| crystal | symmetry | case | theory | remark | result | expt. |
|---|---|---|---|---|---|---|
| YAlHfN$_2$ | #12 | - | r²SCAN+D3(BJ) | - | density of states within about 0.4 eV of the Fermi level 0.386 states/eV per atom; highest zone-centre vibration of the computed cell 559.2 cm⁻¹ | - |
| PdPtAgZn | #139 | - | HSE06 | - | calculated band gap 0.00 eV | - |
| LuHgOS | #67 | - | WC | - | density of states within about 0.2 eV of the Fermi level 0.651 states/eV per atom | - |
| MgPbSnS$_3$ | #156 | - | r2SCAN | - | volume 23.0 Å³/atom | - |
| LiGaS2 | I-42d | - | HSE06 | - | lattice constant a 5.574 Å; lattice constant c 10.32 Å; density 2.917 g/cm³; mean distance to the nearest neighbour 2.322 Å; mean distance from S to its 4 nearest neighbours 2.357 Å | LiGaS2 (Pna21): density = 2.94 g/cm³ (calculated X-ray density) |
| Rb$_2$K$_3$AgO$_2$Te | #25 | +3% (100) biaxial strain | DD-RSH-CAM | - | calculated smallest direct gap 3.637 eV | - |
| OsTlCl$_6$ | #166 | - | HSE06 | - | volume 30.3 Å³/atom | - |
| InGaAlSb3 | Pmm2 | - | r2SCAN | - | energy of formation -0.23 eV/atom | - |
| MgTi$_2$Mo | #123 | - | PBEsol+DMFT | - | largest lasting moment of a d shell in the paramagnet 0.151 μB; largest instantaneous moment of a d shell 1.720 μB; mass enhancement of the quasiparticles 1.161 | - |
| baddeleyite-type titanium dioxide | - | +1.5% (001) biaxial strain | PET-MAD-S 1.6 (machine-learned potential) | doubtful | energy relative to the unstrained cell -9.806 meV/atom; mean in-plane stress, positive in tension -2.685 GPa | - |
| SrCa2Sb2 | P-3m1 | on the lattice of SrCa2As2 | r2SCAN | - | mean distance to the nearest neighbour 3.016 Å; mean distance from the Sb site to its 7 nearest neighbours 3.119 Å | - |
| TiTa$_2$SiC$_4$ | #156 | - | PBEsol | doubtful; without LO-TO splitting | top optical phonon 706 cm-1 | - |
| ZrCo$_2$As$_2$ | #139 | - | TPSS | - | calculated band gap 0.00 eV | - |
| ordered Sc$_{0.5}$Al$_{0.5}$N | #141 | +0.75% (001) biaxial strain | PBE0 | - | calculated smallest direct gap 2.850 eV | - |
| YIrZn | #63 | - | BEEF-vdW | - | energy of formation -0.69 eV/atom | - |
| LiZrPdAl | #216 | - | PET-OMAD-S (machine-learned potential) | - | volume 15.7 Å³/atom | - |